DFT results

Task: estimate the vdW-DF3-opt1 result for NbPt2 (Immm).
Answer: DOS within ~0.4 eV of EF 0.566 states/eV per atom

In the lab, Cs2NaYbCl6 (Fm-3m) shows a = 10.677 Å (elpasolite (cubic K2NaAlF6 type), powder X-ray diffraction).
Q: What does PBEsol give for elpasolite Cs2NaYbCl6?
A: The length of lattice vector a is 10.58 Å.

Q: What does rVV10 give for a 2D sheet of NiTeS (P3m1) (4 ML)?
A: The cleavage energy is 0.85 J/m^2.

Task: estimate the PBEsol result for Mn6AlGa (P4/mmm) (remark: doubtful: the cell and its end members may not have kept one structure).
Answer: formation energy referenced to the Pm-3m phases of Mn3Ga and Mn3Al -19.79 meV atom⁻¹

Q: What does HSE06 give for the (110) Ca5ZnIn4 surface (P4/mmm) (film thickness 10.7 Å) (remark: doubtful: the cells may differ in a second way, such as a distortion that only some of them made, so their differences needn't come from the stated change)?
A: The vacuum work function is 3.17 eV.

Q: What does HSE06 give for the (110) surface of Ta4NbIr5 (P4/mmm) (8.1 Å film) (remark: doubtful)?
A: The DOS within ~0.2 eV of EF is 0.676 states/eV per atom.

Task: estimate the r²SCAN+rVV10 result for the point defect V_Cd[0] (site 4 of 5) in Cd5HgSeTe5 (P3m1) (pure-element reservoirs, 36-atom supercell) (remark: doubtful: it includes the strain energy of another functional's geometry).
Answer: E_form 2.74 eV

Q: What does MACE-MPA-0 (machine-learned potential) give for TiIrRh (P2/c)?
A: The average volume per atom is 14.6 Å³ per atom.

Task: estimate the LAK result for Ti3Pt4Si4 (Immm) (remark: doubtful: it includes the strain energy of another functional's geometry).
Answer: E_f -0.84 eV/atom

Task: estimate the HSE06 result for the point defect V_N[0] (site 1 of 2) in CsKNiC4N4 (C2/c) (44-atom host supercell).
Answer: calculated maximum bandgap in the neighbourhood of the Fermi energy 2.915 eV, calculated HOMO-LUMO energy gap ΔEHL 2.915 eV, total spin moment per cell 1 μB and maximum site-projected spin moment 0.191 μB

Q: What does HSE06 give for the point defect V_In[0] (site 1 of 2) in BaIn2Te4 (P4/nbm) (pure-element reservoirs, 28-atom supercell) (remark: doubtful: it includes the strain energy of another functional's geometry)?
A: The E_form is 3.26 eV.

Q: What does LDA give for IrSn4 (P4/nbm)?
A: The DOS within ~0.4 eV of EF is 0.376 states/eV per atom.